{"formula": "Ti4GeSi3 (014)", "sg": "P21/m, #11", "xc": "DFT-PBEsol", "γ_surf [J/m²]": 1.65}
{"formula": "Fe2TiGa", "sg": "Fm-3m", "case": "(210) surface", "xc": "DFT-r2SCAN", "remark": "perhaps lowered by a distortion", "γ_surf [J/m²]": 1.86}
{"formula": "LaPdSb2", "sg": "P4/nmm", "case": "(001) surface", "xc": "r²SCAN+rVV10", "γ_surf [J/m²]": 1.08}
{"formula": "Zn2CaP2 (0001)", "sg": "P-3m1, #164", "xc": "DFT-r2SCAN", "γ_surf [J/m²]": 0.57}